An O atom (neighbours Ga at 1.91 Å (which has 4 O), Zn at 1.94 Å (3 O), Zn at 2.02 Å (3 O), Zn at 2.21 Å (6 O); 3.03 Å from the defect) at an O vacancy (charge 0; the missing O was bonded to 1 In, 1 Ga and 2 Zn; nearest metals Ga at 1.5 Å, In at 1.9 Å, Zn at 2.2 Å, Zn at 2.5 Å and In at 3.5 Å) in a-InGaZnO4 (cooling rate 270 K/ps) was studied in LAK with a full core hole on r2SCAN geometries (remark: such values missed their lab check; a learned potential made the glass), where its shift of the onset of the O K-edge absorption (relative to the same atom without the defect) equals -0.20 eV and its shift of the centroid of the O K-edge absorption (relative to the same atom without the defect) equals 0.07 eV.
Within LAK with a full core hole on r2SCAN geometries, an O atom (neighbours Ga at 1.87 Å (which has 5 O), In at 2.09 Å (4 O), In at 2.19 Å (5 O); 1.52 Å from the defect) at an O vacancy (charge +2; the missing O was bonded to 2 In, 1 Ga and 1 Zn; nearest metals In at 2.1 Å, Zn at 2.4 Å, Ga at 2.4 Å, In at 2.7 Å and In at 3.5 Å) in amorphous 2:1:1 indium-gallium-zinc oxide (remark: such values missed their lab check; a learned potential made the glass; the structure isn't a minimum in HSE06) is found to have a shift of the onset of the O K-edge absorption (relative to the same atom without the defect) of -0.16 eV and a shift of the centroid of the O K-edge absorption (relative to the same atom without the defect) of -0.17 eV.
A hydroxyl's O at interstitial H (charge +1) in amorphous 1:3:6 indium-gallium-zinc oxide was studied in LAK with a full core hole on r2SCAN geometries (remark: such values missed their lab check; a learned potential made the glass; some sites aren't minima in HSE06; some sites include a lasting rearrangement of the glass), where its shift of the onset of the O K-edge absorption (relative to the same atom without the defect, mean over the 3 sites where it's bonded to 1 Ga and 1 Zn) equals 1.62 eV, its shift of the onset of the O K-edge absorption (relative to the same atom without the defect, mean over the 3 sites where it's bonded to 1 In and 2 Zn) equals 1.72 eV, its shift of the onset of the O K-edge absorption (relative to the same atom without the defect, mean over the 3 sites where it's bonded to 3 Zn) equals 1.90 eV, its shift of the centroid of the O K-edge absorption (relative to the same atom without the defect, mean over 15 sites) equals 0.92 eV, its shift of the centroid of the O K-edge absorption (relative to the same atom without the defect, lowest of 15 sites) equals 0.57 eV and its shift of the centroid of the O K-edge absorption (relative to the same atom without the defect, highest of 15 sites) equals 1.20 eV.
Within r2SCAN with a full core hole, an O atom (neighbours Ga at 1.82 Å (which has 4 O), Ga at 1.87 Å (5 O), Zn at 2.01 Å (5 O); 3.31 Å from the defect) at an O vacancy (charge +2; the missing O was bonded to 1 In, 1 Ga and 1 Zn; nearest metals In at 2.4 Å, Zn at 2.4 Å, Ga at 3.2 Å, Ga at 3.3 Å and In at 3.4 Å) in amorphous In-Ga-Zn oxide (In:Ga:Zn = 1:3:2) (remark: such values missed their lab check; a learned potential made the glass; includes a lasting rearrangement of the glass) is found to have a shift of the onset of the O K-edge absorption (relative to the same atom without the defect) of -0.72 eV and a shift of the centroid of the O K-edge absorption (relative to the same atom without the defect) of 0.15 eV.
Within LAK with a full core hole on r2SCAN geometries, the O atom (of those within 4 Å) whose 1s level changes most at an O vacancy (charge 0) in amorphous 1:1:4 indium-gallium-zinc oxide (remark: such values missed their lab check; a learned potential made the glass; some sites may ionize in a larger cell; some sites include a lasting rearrangement of the glass) is found to have a shift of the onset of the O K-edge absorption (relative to the same atom without the defect, mean over 16 sites) of -0.27 eV, a shift of the onset of the O K-edge absorption (relative to the same atom without the defect, lowest of 16 sites) of -0.71 eV, a shift of the onset of the O K-edge absorption (relative to the same atom without the defect, highest of 16 sites) of 0.29 eV, a scatter (1σ) of the shift of the onset of the O K-edge absorption (over 16 sites) of 0.28 eV, a shift of the onset of the O K-edge absorption (relative to the same atom without the defect, mean over the 4 sites where it's bonded to 1 Ga and 3 Zn) of -0.13 eV and a shift of the onset of the O K-edge absorption (relative to the same atom without the defect, mean over the 4 sites where it's bonded to 4 Zn) of -0.34 eV.
An O atom (of a hydroxyl; neighbours In at 2.21 Å (which has 6 O), In at 2.25 Å (6 O), In at 2.41 Å (7 O); H at 0.973 Å; 0.97 Å from the defect) at interstitial H (charge +1; as a hydroxyl; nearest metals In at 2.7 Å, In at 2.8 Å, In at 2.8 Å, Ga at 3.0 Å and In at 3.2 Å) in amorphous ternary oxide containing indium and gallium in a mole ratio of 3 to 1 was studied in r2SCAN with a full core hole (remark: such values missed their lab check; a learned potential made the glass; includes a lasting rearrangement of the glass), where its shift of the onset of the O K-edge absorption (relative to the same atom without the defect) equals 1.94 eV and its shift of the centroid of the O K-edge absorption (relative to the same atom without the defect) equals 0.72 eV.
Within r2SCAN with a full core hole, an O atom (neighbours Ga at 1.83 Å (which has 4 O), Ga at 1.86 Å (5 O), Zn at 2.11 Å (5 O); 3.39 Å from the defect) at an O vacancy (charge 0; the missing O was bonded to 2 In and 2 Zn; nearest metals In at 2.0 Å, In at 2.2 Å, Zn at 2.6 Å, Zn at 3.1 Å and In at 3.7 Å) in amorphous In-Ga-Zn oxide (In:Ga:Zn = 2:1:2) (remark: such values missed their lab check; a learned potential made the glass; it may ionize in a larger cell) is found to have a shift of the onset of the O K-edge absorption (relative to the same atom without the defect) of 0.10 eV and a shift of the centroid of the O K-edge absorption (relative to the same atom without the defect) of 0.15 eV.
An O atom (neighbours Zn at 1.94 Å (which has 3 O), Zn at 2.03 Å (4 O), Zn at 2.04 Å (4 O), In at 2.10 Å (5 O); 1.7 Å from the defect) at an O vacancy (charge +2; the missing O was bonded to 1 In and 3 Zn; nearest metals Zn at 2.0 Å, Zn at 2.2 Å, Zn at 2.5 Å, In at 2.6 Å and Zn at 3.4 Å) in amorphous ternary oxide containing indium and zinc in a mole ratio of 1 to 1 was studied in r2SCAN with a full core hole (remark: such values missed their lab check; a learned potential made the glass), where its shift of the onset of the O K-edge absorption (relative to the same atom without the defect) equals 0.36 eV and its shift of the centroid of the O K-edge absorption (relative to the same atom without the defect) equals 0.06 eV.
An O atom (of a hydroxyl; neighbours Zn at 1.99 Å (which has 5 O), Ga at 2.07 Å (5 O), In at 2.24 Å (6 O); H at 1.025 Å; 1.03 Å from the defect) at interstitial H (charge +1; as a hydroxyl; nearest metals Zn at 2.3 Å, In at 2.6 Å, Ga at 2.7 Å, In at 2.7 Å and In at 2.9 Å) in amorphous In-Ga-Zn oxide (In:Ga:Zn = 4:1:1) was studied in r2SCAN with a full core hole (remark: such values missed their lab check; a learned potential made the glass; includes a lasting rearrangement of the glass), where its shift of the onset of the O K-edge absorption (relative to the same atom without the defect) equals 1.11 eV and its shift of the centroid of the O K-edge absorption (relative to the same atom without the defect) equals 0.72 eV.
Within LAK with a full core hole on r2SCAN geometries, an O atom (neighbours Ga at 1.81 Å (which has 4 O), Zn at 1.92 Å (4 O), In at 2.23 Å (5 O); 3.45 Å from the defect) at an O vacancy (charge 0; the missing O was bonded to 2 In and 2 Zn; nearest metals In at 1.7 Å, In at 2.2 Å, Zn at 2.2 Å, Zn at 2.6 Å and In at 3.4 Å) in amorphous 4:2:3 indium-gallium-zinc oxide (remark: such values missed their lab check; a learned potential made the glass) is found to have a shift of the onset of the O K-edge absorption (relative to the same atom without the defect) of -0.50 eV and a shift of the centroid of the O K-edge absorption (relative to the same atom without the defect) of 0.40 eV.
An O atom (neighbours Ga at 1.80 Å (which has 4 O), In at 2.06 Å (4 O), Zn at 2.06 Å (5 O); 3.22 Å from the defect) at an O vacancy (charge 0; the missing O was bonded to 3 In and 1 Ga; nearest metals Ga at 1.6 Å, In at 1.8 Å, In at 2.4 Å, In at 2.7 Å and In at 3.4 Å) in amorphous In-Ga-Zn oxide (In:Ga:Zn = 3:1:1) was studied in r2SCAN with a full core hole (remark: such values missed their lab check; a learned potential made the glass), where its shift of the onset of the O K-edge absorption (relative to the same atom without the defect) equals -0.02 eV and its shift of the centroid of the O K-edge absorption (relative to the same atom without the defect) equals 0.05 eV.
An O atom (neighbours Zn at 1.99 Å (which has 4 O), In at 2.17 Å (5 O), In at 2.28 Å (6 O), In at 2.38 Å (6 O); 2.6 Å from the defect) at an O vacancy (charge +2; the missing O was bonded to 3 In; nearest metals In at 2.4 Å, In at 2.6 Å, In at 2.9 Å, In at 2.9 Å and Zn at 3.2 Å) in amorphous 10:1:1 indium-gallium-zinc oxide was studied in LAK with a full core hole on r2SCAN geometries (remark: such values missed their lab check; a learned potential made the glass), where its shift of the onset of the O K-edge absorption (relative to the same atom without the defect) equals -0.21 eV and its shift of the centroid of the O K-edge absorption (relative to the same atom without the defect) equals -0.45 eV.
Within r2SCAN with half a core hole, an O atom (of a hydroxyl; neighbours Ga at 1.86 Å (which has 4 O), Ga at 1.96 Å (5 O); H at 0.994 Å; 0.99 Å from the defect) at interstitial H (charge +1; as a hydroxyl; nearest metals Ga at 2.4 Å, Ga at 2.5 Å, Ga at 2.6 Å, Ga at 2.7 Å and Ga at 3.2 Å) in Ga2O3 with an amorphous structure (remark: such values missed their lab check; a learned potential made the glass) is found to have a shift of the onset of the O K-edge absorption (relative to the same atom without the defect) of 1.50 eV and a shift of the centroid of the O K-edge absorption (relative to the same atom without the defect) of 1.34 eV.
An O atom (neighbours In at 2.07 Å (which has 5 O), In at 2.12 Å (6 O), In at 2.23 Å (5 O), In at 2.28 Å (5 O); 2.43 Å from the defect) at an O vacancy (charge +2; the missing O was bonded to 3 In; nearest metals In at 2.1 Å, In at 2.4 Å, In at 2.5 Å, Ga at 3.1 Å and Zn at 3.5 Å) in amorphous 5:1:3 indium-gallium-zinc oxide was studied in r2SCAN with a full core hole (remark: such values missed their lab check; a learned potential made the glass), where its shift of the onset of the O K-edge absorption (relative to the same atom without the defect) equals -0.07 eV and its shift of the centroid of the O K-edge absorption (relative to the same atom without the defect) equals 0.60 eV.
An O atom (of a hydroxyl; neighbours In at 2.14 Å (which has 5 O), In at 2.20 Å (6 O), Zn at 2.47 Å (5 O); H at 0.994 Å; 0.99 Å from the defect) at interstitial H (charge +1; as a hydroxyl; nearest metals In at 2.5 Å, In at 2.7 Å, In at 2.7 Å, Zn at 2.8 Å and Zn at 3.0 Å) in amorphous In-Ga-Zn oxide (In:Ga:Zn = 5:1:6) was studied in r2SCAN with a full core hole (remark: such values missed their lab check; a learned potential made the glass), where its shift of the onset of the O K-edge absorption (relative to the same atom without the defect) equals 1.64 eV and its shift of the centroid of the O K-edge absorption (relative to the same atom without the defect) equals 1.37 eV.
Within r2SCAN with half a core hole, an O atom (neighbours Ga at 1.88 Å (which has 4 O), Zn at 2.03 Å (4 O), Zn at 2.05 Å (4 O); 3.58 Å from the defect) at an O vacancy (charge +2; the missing O was bonded to 1 In and 2 Ga; nearest metals In at 1.8 Å, Ga at 2.1 Å, Ga at 2.9 Å, Zn at 3.2 Å and Ga at 3.3 Å) in amorphous In-Ga-Zn oxide (In:Ga:Zn = 1:2:1) (remark: such values missed their lab check; a learned potential made the glass) is found to have a shift of the onset of the O K-edge absorption (relative to the same atom without the defect) of 0.02 eV and a shift of the centroid of the O K-edge absorption (relative to the same atom without the defect) of -0.67 eV.